baddeleyite-type HfO₂, S_O-Lu_Hf complex, charge 0, spin 1/2, on the O site with 3 Hf at a mean 2.08 Å, about C1 symmetry, nucleus: Hf with 6 O at 2.07 to 2.19 Å and 1 S at 2.46 Å, 2.46 Å from the atom with the most spin; DFT-HSE06 (remark: this charge is never the stable one; the isotropic part lacks core polarization); smallest-magnitude principal value of the ¹⁷⁷Hf hyperfine tensor: -12.7 MHz; ¹⁷⁷Hf principal hyperfine coupling constant (middle by magnitude): -13.2 MHz; largest-magnitude principal value of the ¹⁷⁷Hf hyperfine tensor: -15.1 MHz